Within PW91, Ru2TiAl [P4/mmm] (remark: doubtful: it includes the strain energy of another functional's geometry) is found to have an energy of mixing ΔE_mix (reference states: RuAl and RuTi, both in space group Pm-3m) of -47.35 meV/atom.